DFT results

single Al atom adsorbed at a close-packed step of Ta(110) by PBEsol => d(Ta)_min at the bottom of the step 2.65 Å, q_Bader at the step foot 0.10 e, absolute Hirshfeld spin magnetic moment at the base of the step 0.00 μ_B